Na interstitial defect near the interface between SiO2 and the underlying Si3N4, 4.4 Å inside a-Si3N4 from interface 2, N coordination number 4 (q = +1) and 4 (q = -1) / TASK (remark: one site in one model; the same calculation in HSE06 missed its lab check) / defect level (+1/-1) above EV of a-Si3N4: 1.78 eV
nitrogen vacancy near the a-Al2O3/a-Si3N4 interface, d = 1.8 Å from interface 2 into a-Si3N4, local coordination 3 × Si / TASK (remark: one site in one model; the glass itself may hold the carrier; the same calculation in HSE06 missed its lab check) / defect level (+3/+1) above EV of a-Si3N4: 0.49 eV